We ran r2SCAN + spin-orbit coupling on monoclinic ScCsP2SeS6 (C2) and found that its valence-band spin splitting Δ_v is 13 meV, its VB spin-splitting coefficient α is 0.10 eV Å, its magnitude of the conduction-band spin splitting is 0.00 meV and its linear spin-splitting coefficient of the conduction band is 0.13 eV Å.

When orthorhombic GaAu3Ba2 (Fmmm) is calculated with r2SCAN meta-GGA, the width of the hyperbolic frequency range is 0.00 eV and the mean interband ε″ (800–2500 nm) is 25.

We ran r2SCAN+rVV10 on C26H27NO4 (P1) and found that its closest C–H contact distance is 1.08 Å, its closest C–O contact distance is 1.21 Å, its nearest-neighbour C–C distance is 1.38 Å and its closest C–N contact distance is 1.44 Å.

We ran r2SCAN meta-GGA on SmMn2Si2 (I4/mmm) and found that its electronic DOS at the Fermi energy is 0.67 per eV per atom.

We ran r2SCAN+rVV10 on C5H5Br2N (Pca21) and found that its energy separation between the two highest valence bands is 0.00 eV.

When monoclinic TlIF4 (C2/c) is calculated with r2SCAN meta-GGA, the 2p orbital population per F atom (occupied states) is 5.5 and the DOS-weighted average of E − E_VBM over occupied F 2p states is -3.69 eV.

When orthorhombic CuRhMn2 (Pmm2) is calculated with r2SCAN meta-GGA, the absorption cross section per particle volume (C_abs/V) for a small sphere immersed in water, 400 to 700 nm is 11 μm²/μm³ and the absorption cross section per particle volume (C_abs/V) for a small sphere immersed in water, 700 to 1350 nm is 3.6 μm²/μm³.

We ran r2SCAN meta-GGA on orthorhombic GaIn2La8 (Immm) and found that its average QTAIM atomic volume of La is 30.6 Å3, its average QTAIM atomic volume of In is 39.6 Å3 and its average QTAIM atomic volume of Ga is 35.5 Å3.

When trigonal NiMgSrF6 (P-31c) is calculated with r2SCAN+U, the average Sr Bader charge is 1.76 e, the average Mg Bader charge is 1.79 e, the average Ni Bader charge is 1.48 e and the average F Bader charge is -0.84 e.

We ran r2SCAN+rVV10 on AuAlSe2 (Ibam) and found that its C11 is 66.7 GPa, its C12 is 21.9 GPa, its C13 is 21.9 GPa, its C22 is 26.8 GPa, its C23 is 13.7 GPa and its C33 is 83.5 GPa.

We ran HSE06 hybrid DFT on tetragonal TiCrF6 (I4/mmm) and found that its calculated minimum direct energy gap is 1.78 eV.

We ran r2SCAN+rVV10 on trigonal V2CrSe4S2 (P3m1) and found that its Cr magnetic moment is 2.28 Bohr magnetons.

We ran r2SCAN+rVV10 on KTl2BiCl6 (R3) and found that its 3p orbital population per K atom (occupied states) is 6.0, its DOS-weighted average of E − E_VBM over occupied K 3p states is -11.56 eV, its 6s orbital population per Tl atom (occupied states) is 2.0, its DOS-weighted average of E − E_VBM over occupied Tl 6s states is -2.84 eV, its 6p orbital population per Tl atom (occupied states) is 0.7 and its 6s orbital population per Bi atom (occupied states) is 2.0.

We ran r2SCAN meta-GGA on monoclinic AlTi8Ge2 (C2/m) and found that its average Ti Bader charge is 0.60 e, its average Al Bader charge is -1.10 e and its average Ge Bader charge is -1.84 e.

We ran r2SCAN meta-GGA on orthorhombic CuSrGe2 (Cmcm) and found that its average QTAIM atomic volume of Sr is 18.6 Å3, its average QTAIM atomic volume of Cu is 16.2 Å3 and its average QTAIM atomic volume of Ge is 23.9 Å3.

We ran r2SCAN+rVV10 on triclinic C30H32N6O2 (P-1) and found that its electric field gradient (EFG) V_zz at oxygen nuclei is 17.5 ×10²¹ V/m², its η_Q(O) is 0.66, its unsigned quadrupole coupling constant (QCC) of O is 10.8 MHz and its highest NQR transition frequency for O is 3.03 MHz.